DFT results

* tetragonal In(101) on top of tetragonal GeO2(100): r²SCAN+rVV10 with HSE06 band edges (remark: this method failed a lab check: a barrier's change between two metals on one substrate) electron barrier height -0.342 eV, hole barrier height 4.09 eV
* Mo on a Cd2SeTe(110) substrate: DFT (r2SCAN) interfacial energy 1.34 J/m2